First-principles data

compound  case  functional  remark  result
Ta2O5 (amorphous, 4.7 surface OH per nm²)  Mo atom (bonded to 2 O and 2 Cl, and to 2 O of the surface) of intact adsorbed MoO2Cl2, coverage 0.79 per nm²  PBEsol ΔSCF on r2SCAN+rVV10 geometries  its lab check passed, but had no case like this; one small patch, and a learned potential made the glass; the surface is metastable, as it has a lower form; its calibration, in a metal, may not carry over; less sure, as electrons probably drifted into a level that the hole pulls down; functionals disagree widely; less sure for a transition metal in a compound  core-level Mo 3d5/2 binding energy (from the vacuum level of the adsorbate-free surface, calibrated to one measured line) 236.90 eV
OH- and H-covered (10-10) face of AlN (one OH on each topmost aluminum, one H on each topmost nitrogen)  etch step *Al + *NH + HF(g) + H2O(g) → *Al-F + *NH-H + H2O(g) (HF splitting its H-F bond over Al and NH, with H2O as the proton's relay), 0.93 nm² cell  RPBE//r2SCAN+rVV10  not checked against measurements; other bonds change too; the surface is metastable, as it has a lower form  reaction energy (from the separated reactants to the separated products) -0.20 eV
hydroxylated hexagonal La2O3(0001), with 10.0 OH per nm²  surface O atom (bonded to O and 5 La; 3.4 Å below the adsorbate-free surface's top heavy atom) beside reacted Cl2 (split into 2 × Cl (on La)), coverage 0.83 per nm²  r2SCAN on r2SCAN+rVV10 geometries  one of several forms of this termination; the surface is metastable, as it has a lower form; other products may be lower  Bader charge of O (ground state) -0.77 e
β-Si3N4(10-10) slab capped with 4.5 NH2/nm² and 4.5 NH/nm²  etch step (*N)3Si(NH2) + HF(g) + H2O(g) → (*N)3SiF + H2O(g) + NH3(g) (HF replacing NH2, with H2O as the proton's relay), 1.32 nm² cell  RPBE//r2SCAN+rVV10  not checked against measurements  reaction energy (from the separated reactants to the separated products) -1.02 eV; reaction energy (from the separated reactants to the separated products, at the best site found) -1.19 eV; reaction energy (from the separated reactants to the adsorbed products, before desorption) -1.38 eV